According to DFT-r2SCAN, monoclinic CdZn5SSe5 (Pm, #6) has a hole eff. mass (directional harmonic avg.) of 0.325 m0.